DFT results

PET-OMAD-S (machine-learned potential) gives Mg3N2O8 [#14] (uniaxial strain ε = +1% along [001]) a V/N of 11 A^3/atom. DFT (PBE) gives Si2GeO6 [#5] (+3% (001) biaxial strain) a longest center-to-vertex distance in the Si coordination polyhedron of 1.637 Å and a relative change in the (001) interplanar spacing of -1.161 %. DFT (PBEsol) gives rock-salt TbSe [#225] a net magnetic moment μ of 2.8 μB/atom. SevenNet-0 (machine-learned potential) predicts that ordered CdSe0.5S0.5 [#115] (+1.5% (001) biaxial strain) has a V/N of 28 A^3/atom. SevenNet-l3i5 (machine-learned potential) predicts that eta-Hf3N2 (-1% (0001) biaxial strain) has an E_strained − E_unstrained of 3.113 meV/atom and a ⟨σ∥⟩ (tension positive) of -3.641 GPa. WC predicts that Ta3TiSi8 [#21] (uniaxial strain ε = -2.4% along [010]) has a calculated band gap of 0.0 eV. DFT (PBE) predicts that ordered Sn0.25Ge0.75 [#164] (+3% (0001) biaxial strain) (remark: without LO-TO splitting) has a highest Γ-point phonon frequency of 249 cm-1. HSE06@PBE gives CdZnPbGeO6 [#146] a calculated Eg (direct) of 2.154 eV. DFT (PBEsol) predicts that Ti4AlSi3 [#6] (-2.4% (010) biaxial strain) has a V/N of 15 A^3/atom. DFT (PBE) predicts that ZnTe [F-43m] (-0.8% uniaxial strain along [001]) has an E_strained − E_unstrained of 0.262 meV/atom and a uniaxial normal stress (compression negative) of -0.307 GPa. DFT (PBE) gives HfSi2O6 [C222] (at 8 GPa) a longest center-to-vertex distance in the Si coordination polyhedron of 1.610 Å and a relative change in volume ΔV/V0 of -7.488 %. LAK gives cubic LaAlO3 [#221] (+0.5% (001) biaxial strain) a calculated band gap of 4.0 eV. In the lab, unstrained LaAlO3 (amorphous) shows a band gap of 5.6 eV.